Calculated properties

| formula | space group | case | method | total spin magnetic moment of the cell [μ_B] | maximum local spin moment [μ_B] |
|---|---|---|---|---|---|
| MgAl2O4 | Cmcm | Ta substituting for Mg, 1 in 10 | Hartree-Fock | 1 | 0.588 |